Calculations on Ba2MgAs2 in P2_1/c, No. 14 with r2SCAN+rVV10 yield a hole mass mh at 8 degrees from [101] of 1.0 m_e, a hole effective mass along the b axis of 1.8 m_e and a hole mass mh at 18 degrees from [10−1] of 3.1 m_e. With r2SCAN+rVV10, we obtain for Ca2PtSb in P21/m a ΔHf of -0.98 eV/atom. With r²SCAN, we obtain for Ti2Nb2Ir in I4/mmm, No. 139 a Ti 3d projected DOS at the Fermi level (states/eV per Ti atom) of 0.72, a Nb 4d projected DOS at the Fermi level (states/eV per Nb atom) of 0.82 and an Ir 5d projected DOS at the Fermi level (states/eV per Ir atom) of 0.30. Calculations on SrIrVO6 in C2, No. 5 with r²SCAN yield a hole eff. mass (16° from c) of 8.0 m_e and a hole effective mass along the b axis of 18 m_e. Calculations on Ca2Pt4SnSb3 in P-4m2, No. 115 with r²SCAN yield a mean atomic volume of 22.5 Å³ per atom. With r²SCAN, we obtain for MoIr2Al8 in Immm a λ_dip (reflectance) of 480 nm and a reflectance R(λ_dip) of 42 %. With r2SCAN+rVV10, we obtain for La6AsP3S2 in C2/m, No. 12 a resistivity × MFP, worst axis of 27.3 ×10⁻¹⁶ Ω m². With r2SCAN+U, we obtain for VSbF5 in C2/c, No. 15 a θCW of -27 K. With r²SCAN, we obtain for Eu3N2Cl in P63/mmc a magnetic moment at the N site of -0.24 μB. Calculations on Ce5C2Cl9 in P-1, No. 2 with r2SCAN+U yield an electron effective mass for density of states calculations of 18 m_e, an effective conduction band density of states (300 K) of 2e+21 cm⁻³, a gap to the next-higher conduction band in the same spin channel of 0.00 eV, an exchange splitting between the conduction band minima of the two spin channels of 0.02 eV, a mh* of 17 m_e and a valence band DOS mass of 11 m_e. With r²SCAN, we obtain for CoNi2Zn in Cmmm, No. 65 an absorptive part of the interband relative permittivity at 3 eV of 11 and an absorptive part of the interband relative permittivity at 5 eV of 6.8. With r²SCAN, we obtain for Mg6Cu7 in R-3m a mean Bader atomic volume of magnesium of 7.1 Å^3 and a mean Bader atomic volume of copper of 21.4 Å^3.